Computed values

Crystal  Space group  System  Functional  Remark  Result
Ga5Al3As7Sb  Pm  neutral As vacancy (site 4 of 7), 32-atom cell  AK13  doubtful: the moment doesn't fit the electron count, so bands are partly filled on this k-mesh  computed E_LUMO − E_HOMO 0.000 eV
Cu1 O3 Si1  Pmma, no. 51  -  PBE0  not the ground state  computed E_LUMO − E_HOMO 4.606 eV; highest spin magnetic moment among all atomic sites 0.778 Bohr magnetons
InGaAl4P6  P3m1  neutral P vacancy (site 4 of 6), 48-atom cell  LDA  doubtful: the moment doesn't fit the electron count, so bands are partly filled on this k-mesh  computed E_LUMO − E_HOMO 0.000 eV
LiNbO3-type MgTiO3  R3c, no. 161  Bi_Ti, substituted fraction x = 1/8  B3PW91  -  computed E_LUMO − E_HOMO 1.351 eV; total spin magnetic moment of the cell 1 Bohr magnetons; highest spin magnetic moment among all atomic sites 0.187 Bohr magnetons
S2 Se2 Sn1 Zr1  P-3m1, no. 164  Sb_Sn, substituted fraction x = 1/4  LDA  -  computed E_LUMO − E_HOMO 0.000 eV
Al5P3AsSb  R3m  O substituting for P (site 2 of 3), 1 in 12  LDA  -  computed E_LUMO − E_HOMO 0.000 eV
Pt3S4Te2  C2/m  neutral Te vacancy, 27-atom cell  r²SCAN  -  computed E_LUMO − E_HOMO 0.000 eV
Al6 Ga1 P7  R3, no. 146  Ti_Al (site 2 of 2), substituted fraction x = 1/12  HSE06  -  computed E_LUMO − E_HOMO 1.693 eV; total spin magnetic moment of the cell 1 Bohr magnetons; highest spin magnetic moment among all atomic sites 0.850 Bohr magnetons
TaNb3P4  P1  neutral P vacancy (site 3 of 5), 32-atom cell  r²SCAN  -  computed E_LUMO − E_HOMO 0.000 eV
Bi1 In2 La1 Te4  P2/m, no. 10  Cd_Bi, substituted fraction x = 1/4  r²SCAN  -  computed E_LUMO − E_HOMO 0.000 eV
ordered In0.75Ga0.25P0.25As0.75  P1, no. 1  Ge_As (next to 4 In), substituted fraction x = 1/12  r2SCAN+rVV10  -  computed E_LUMO − E_HOMO 0.000 eV
As1 Ga2 In1 Sb2  P3m1, no. 156  Ge_Ga (site 2 of 4), substituted fraction x = 1/12  HSE06  -  computed E_LUMO − E_HOMO 0.000 eV
gillardite (H6Cu3NiO6Cl2)  -  V_O⁰, 36-atom supercell  HSE06  -  computed E_LUMO − E_HOMO 1.575 eV; total spin magnetic moment of the cell 8 Bohr magnetons; highest spin magnetic moment among all atomic sites 1.747 Bohr magnetons
Hf2 Mg2 Pt3  R3m, no. 160  -  HSE06  -  computed E_LUMO − E_HOMO 0.074 eV
Ga4 In3 Sb7  P1, no. 1  -  PBEsol  -  computed E_LUMO − E_HOMO 0.000 eV
Pt1 S3 Te1 Zr1  P3m1, no. 156  As_S (site 3 of 3), 8.33% As doping  optB86b-vdW  -  computed E_LUMO − E_HOMO 0.000 eV
O3 Sn1 Zn1  R32, no. 155  F_i⁰, 40-atom supercell  DD-r2SCANH  -  computed E_LUMO − E_HOMO 0.000 eV; total spin magnetic moment of the cell 1 Bohr magnetons; highest spin magnetic moment among all atomic sites 0.112 Bohr magnetons
rhombohedral As2Te3  -  Pd_Te (3-fold site), substituted fraction x = 1/21  r²SCAN  -  computed E_LUMO − E_HOMO 0.000 eV
Br6 In1 Tl2 Y1  R3, no. 146  Pb_In, substituted fraction x = 1/4  DD-r2SCANH  -  computed E_LUMO − E_HOMO 2.585 eV; total spin magnetic moment of the cell 1 Bohr magnetons; highest spin magnetic moment among all atomic sites 0.370 Bohr magnetons
WMoS3Te  R3m  neutral Te-on-Mo antisite, 54-atom cell  r2SCAN+D3(BJ)  -  computed E_LUMO − E_HOMO 0.103 eV
H1 Ho1 O1  F-43m, no. 216  N_O, 25% N doping  WC  -  computed E_LUMO − E_HOMO 0.000 eV
stannite Cu2HgSnTe4  -  Au_Sn, substituted fraction x = 1/4  PBEsol  -  computed E_LUMO − E_HOMO 0.000 eV
Cs2 H2 S1 Se1  P1, no. 1  V_H⁰ (next to 1 S), 36-atom supercell  DD-r2SCANH  -  computed E_LUMO − E_HOMO 3.491 eV; total spin magnetic moment of the cell 1 Bohr magnetons
Ga4Al2N3P3  P2  neutral P vacancy (next to 2 Al and 2 Ga), 24-atom cell  PBEsol  -  computed E_LUMO − E_HOMO 0.000 eV